{"formula": "CO/α-cristobalite SiO2(101) with 4.9 F nm⁻²", "case": "molecular adsorption, coverage 0.61 nm⁻²", "xc": "r2SCAN+rVV10", "remark": "not checked against measurements", "adsorption energy (negative if bound) [eV]": -0.16}
{"formula": "WOF4 adsorbed on the bare (111) facet of Cu", "case": "molecular adsorption, coverage 1.14 nm⁻²", "xc": "rev-vdW-DF2", "remark": "the same calculation in r2SCAN+rVV10 missed its lab check", "adsorption energy (negative if bound) [eV]": -0.35}
{"formula": "trisilylamine adsorbed on Si0.5Ge0.5(100)-(2×1), with one H on each dimer atom", "case": "molecular adsorption, coverage 0.82 nm⁻²", "xc": "rev-vdW-DF2//r2SCAN+rVV10", "remark": "not checked against measurements; one random arrangement of the alloy", "adsorption energy (negative if bound) [eV]": -0.44}
{"formula": "HNEt2 adsorbed on hydroxylated monoclinic ZrO2(-111), with 4.5 bridging OH per nm²", "case": "coverage 0.75 per nm², intact", "xc": "rev-vdW-DF2//r2SCAN+rVV10", "remark": "not checked against measurements", "adsorption energy (negative if bound) [eV]": -1.17}